{"compound": "InBN2", "space_group": "R-3m", "method": "DFT (PBEsol)", "remark": "without LO-TO splitting", "ω_max(Γ) [cm⁻¹]": 637}
{"compound": "InAlPSb", "space_group": "P3m1", "method": "PET-OMAD-S (machine-learned potential)", "remark": "without LO-TO splitting", "ω_max(Γ) [cm⁻¹]": 399}